First-principles data

Formula; Case; Functional; Remark; (+2/+1) charge transition level above the VBM of amorphous In2O3 [eV]
near-interfacial V_O defect with one S atom added, a-HfO2 on a-In2O3; within non-crystalline HfO2, 1.0 Å from interface no. 1; HSE06 hybrid DFT; "one site in one model; one charge is only metastable; this method missed its lab check"; 2.88